Simulation summary

With r2SCAN meta-GGA, we obtain for TmTaOs2 in P4/mmm a bulk modulus of 211 GPa.

Calculations on cubic Gd2Hf2O7 in No. 227 with r2SCAN, with HSE06's ε∞ yield a highest vibration at Γ, with the longitudinal shift of 790 cm⁻¹ and a width of negative permittivity between 770 and 1250 cm⁻¹ of 0 cm⁻¹.

With Boltzmann equation in PBEsol, we obtain for olivine-type Ca2Se4Si (temperature: 300) a mean lattice thermal conductivity at 300 K by the Boltzmann equation in PBEsol of 1.70 W/(m K), a lattice thermal conductivity in its worst direction at 300 K by the Boltzmann equation in PBEsol of 1.06 W/(m K), a ratio of the best direction's lattice thermal conductivity to the worst's at 300 K by the Boltzmann equation in PBEsol of 2.21, a mean width of the phonons, as a share of their frequency, at 300 K by the Boltzmann equation in PBEsol of 2.10 % and a share of the lattice thermal conductivity that is tunnelling between modes at 300 K by the Boltzmann equation in PBEsol of 13.00 %.

Calculations on orthorhombic Dy2S5Zr in No. 62 with r2SCAN+rVV10 yield a density of 5.97 g/cm³ and an energy above competing phases of -30 meV/atom.

Calculations on orthorhombic ordered Mg0.4Cd0.2Zn0.4Se in No. 44 with Boltzmann equation in r2SCAN+rVV10 yield a share of the lattice thermal conductivity that is tunnelling between modes at 300 K by the Boltzmann equation in r2SCAN of 2.17 %, a ratio of the best direction's lattice thermal conductivity to the worst's at 300 K by the Boltzmann equation in r2SCAN of 1.63, a lattice thermal conductivity in its worst direction at 300 K by the Boltzmann equation in r2SCAN of 4.89 W/(m K), a mean width of the phonons, as a share of their frequency, in r2SCAN with dispersion forces at 300 K of 1.1 % and a mean lattice thermal conductivity at 300 K by the Boltzmann equation in r2SCAN of 6.47 W/(m K).

Calculations on orthorhombic AgInS2 in No. 33 with strained cells' stresses (r2SCAN) yield a longitudinal modulus, as AMSET was given it of 78 GPa.

With r2SCAN meta-GGA, we obtain for the (20-23) surface of Ti3C2As in P63/mmc a surface energy of 2.0 J/m².

Calculations on tetragonal Al5FeMn4 in No. 123 with r2SCAN+DMFT at 600 K with a fixed double counting yield a resistivity's change with a tenth of the assumed scattering rate of 7 %, a paramagnet's power factor at 600 K by DMFT of 0.0 μW/(cm K²) and a paramagnet's electronic thermal conductivity at 600 K by DMFT of 10.2 W/(m K).

With r2SCAN meta-GGA, we obtain for MgCdGe2P4 in I-4 (temperature: 600, carriers: electrons, doping: 19) a ratio of the best axis's peak power factor with electrons at 600 K by AMSET to the worst axis's at that doping of 1.1, a peak figure of merit with electrons at 600 K for an assumed lattice of 1.54, an electrons' deformation potential of 1.9 eV and an electronic permittivity, as AMSET was given it of 9.5.

Calculations on a (111) slab of monoclinic CdCu2Se2SnTe2 in No. 5 with r2SCAN+rVV10 (remark: may be polar) yield a surface energy of 0.5 J/m².

Calculations on Ca2In2S5 in Pnma (temperature: 300) with Boltzmann equation in the hybrid HSE06 yield a mean width of the phonons, as a share of their frequency, at 300 K by the Boltzmann equation in HSE06 of 8.33 %.

Calculations on Ge3SiO8 in P3221 with DD-r2SCANH with spin-orbit coupling yield an excess of the least direct gap over the band gap by DD-r2SCANH of 0.03 eV.

With r2SCAN, from the optical spectrum, we obtain for orthorhombic B6Ta5 in No. 65 a plasma energy of the free electrons of 5.29 eV.

With r2SCAN meta-GGA, we obtain for a (111) slab of orthorhombic CoGe2 in No. 64 (NSP calculation) a surface energy of 1.2 J/m².

With r2SCAN+rVV10, we obtain for the (010) surface of Ag2CdGeS4 in Pmn21 an ionization potential of 5.7 eV.

With r2SCAN meta-GGA, we obtain for a (102) slab of ThCr2Si2-type Pd2Sb2Sr in No. 139 a surface energy of 0.6 J/m².

Calculations on μ-Fe7Nb6 in No. 166 with r2SCAN, with independent particles yield a film's extinction coefficient k at 193 nm of 2.45 and a film's refractive index n at 193 nm of 1.05.

With r2SCAN meta-GGA, we obtain for the (201) surface of Hf3As2 in Pnma a work function of 3.8 eV.

With r2SCAN+DMFT at 600 K with J = 1.2 eV and a fixed double counting, paramagnetic, with an assumed rate for phonons, we obtain for Heusler Ni2MnSb in Fm-3m (j: 1.2, double counting: fixed, bands: r2scan, kelvin: 600) a paramagnet's resistivity at 600 K by DMFT of 88 μΩ cm.

Calculations on monoclinic C3Hf2Mo2 in No. 12 with r2SCAN meta-GGA yield a shear modulus of 131 GPa and a Young's modulus of 328 GPa.

With r2SCAN meta-GGA, we obtain for monoclinic AlBa2 in No. 12 a root-mean-square Fermi velocity of 2.00 10⁵ m/s, a plasma frequency along a of 1.58 eV, a plasma frequency along b of 2.26 eV, a plasma frequency along c of 1.57 eV and a difference between the highest and the lowest plasma frequency in r2SCAN of 0.72 eV.

Calculations on TlTiTaO5 in Pnma with r2SCANh yield an energy of formation of -2.8 eV per atom.

Calculations on HgNb6Te8 in P-3 with r2SCAN+rVV10 yield a density of 8.09 g/cm³, an energy above competing phases of -6 meV/atom, a cohesive energy of 4.63 eV/atom and a states at Fermi level of 0.42 per eV per atom.

Calculations on tetragonal Ge3Os2 in No. 116 with r2SCAN meta-GGA yield an electronic permittivity by r2SCAN of 20.96.